| Compound | Symmetry | System | Functional | Result |
|---|---|---|---|---|
| Al₈Cu₂NiTi | P422 | -1.2% biaxial strain in the (110) plane | SevenNet-l3i5 (machine-learned potential) | cell volume per atom 15 Å^3/atom |
| NaZn₂ | Fd-3m | at 2.5 GPa | GGA-PBEsol | lowest ω_opt(Γ) (< 0 if imaginary) 98.53 cm-1 |
| CaHg2Sb2 | I4/mmm | - | PBE+D3(BJ) | density of states within about 0.2 eV of the Fermi energy 0.441 states/eV per atom |
| CdZnTe2 | P3m1 | - | LDA | calculated energy band gap 0.7 eV |
| HfSnO4 | P4/mmm | - | GGA-PBE | cell volume per atom 11 Å^3/atom |
| HfN₂W | P-6m2 | - | GGA-PBE | lowest ω_opt(Γ) (< 0 if imaginary) 93.76 cm-1 |
| Mg4STe3 | P-4m2 | +1.5% biaxial strain in the (001) plane | PET-OMat-S (machine-learned potential) | lowest ω_opt(Γ) (< 0 if imaginary) 45.58 cm-1 |
| In3Br2I | P-6m2 | - | SevenNet-0 (machine-learned potential) | G_VRH 3.65 GPa; E_VRH 9.95 GPa; C11 12.89 GPa; C12 8.33 GPa; C13 12.17 GPa; C33 32.77 GPa |
| MoNb | P4/mmm | - | PET-OMat-S (machine-learned potential) | ΔEf 0.2 eV per atom |
| EuO₆SrTi₂ | P4/mmm | - | MACE-MPA-0 (machine-learned potential) | ΔEf -3.3 eV per atom |
| STi | P-6m2 | - | GGA-PBE | average Fermi velocity 2.528 10⁵ m/s |
| HfSe₆SnZr | - | 2D sheet | HSE | calculated Eg (direct) 1.266 eV |